Simulation summary

According to r2SCAN, a (110) film of Na2Se (about 10 Å thick, with Ag for the outermost Na) has an electron affinity (EA) of 4.8 eV.
According to r2SCAN, a two-dimensional (2D) nanosheet of SnPb3O4 (space group Pm) (layer number N = 1) (remark: doubtful) has an electron affinity (EA) of 2.5 eV.
According to LDA, a two-dimensional (2D) nanosheet of Bi2Te2Se (space group R-3m) (layer number N = 1) has an electron affinity (EA) of 4.8 eV.
At the rVV10 level, a two-dimensional (2D) nanosheet of BN (space group P-6m2) (2-layer stack) (remark: doubtful) shows an electron affinity (EA) of 1.4 eV. Measurements on BN (cubic, F-43m) find an electron affinity of -0.3 eV.
At the PBE+D3(BJ) level, the (100) surface of Al5P3As2 (space group Imm2) (3.9 Å film) shows an electron affinity (EA) of 3.6 eV.
According to PBEsol, Al2GaP3(11-20) (space group P3m1) (3.9 Å thick layer) has an electron affinity (EA) of 3.9 eV.
At the r²SCAN+rVV10 level, a (11-20) surface slab of Ga2NAs (film thickness ~7 Å, plane indexed on the ordered lattice, P replacing the outermost As atoms) shows an electron affinity (EA) of 4.4 eV.
At the PBE level, MnCdTe2(11-20) (space group P3m1) (9.0 Å thick layer) (remark: not the ground state) shows an electron affinity (EA) of 4.3 eV.
At the HSE06 level, Al2Ga3AsSb4(1 0 0) (space group Imm2) (6.4 Å thick layer) shows an electron affinity (EA) of 4.6 eV.
According to PBE, the (110) surface of zinc-blende CdSe (space group F-43m) (11.0 Å film) has an electron affinity (EA) of 4.5 eV. In experiments on CdSe (hexagonal, P63mc), the electron affinity is 4.95 eV.
At the PBEsol level, GaInP2(11-20) (space group P3m1) (6.0 Å thick layer) shows an electron affinity (EA) of 4.5 eV.
According to rSCAN, AlGaNP(11-20) (space group P3m1) (5.3 Å thick layer) has an electron affinity (EA) of 4.4 eV.
At the PBE+D3(BJ) level, wurtzite ZnS(11-20) (space group P6_3mc) (7.7 Å thick layer) shows an electron affinity (EA) of 3.6 eV. Experiment gives ZnS (phase not stated) an electron affinity of 4 eV.
At the PBEsol level, the (0 1 0) surface plane of thorutite (Ti2ThO6) (7.6 Å thick layer) shows an electron affinity (EA) of 3.3 eV.
According to PBEsol, the (100) surface of Cd5S4Se (space group Imm2) (6.2 Å film) has an electron affinity (EA) of 4.1 eV.
At the PBE level, HfGeO4(1 0 0) (space group Cmmm) (9.8 Å thick layer) shows an electron affinity (EA) of 6.9 eV.